Simulation summary

[PBEsol ΔSCF on HSE06 geometries] SiO2/4H-SiC structure with polar interfaces, Si atom (bonded to 3 O at 1.61 to 1.66 Å and 1 Si at 2.41 Å; 1.3 Å from the defect's centre; 3.6 Å into the amorphous SiO2 from the interface at the Si face (0001) of 4H-SiC) at an O vacancy (charge +2; 2.7 Å into the amorphous SiO2 from the interface at the Si face (0001) of 4H-SiC) in a stack (remark: atoms' shifts narrowly missed their lab check; one small model of the interface; the frozen core made Si's shifts 12% too large in test molecules): final-state term of ΔEB(Si 2p) relative to the same atom in the defect-free model = -0.48 eV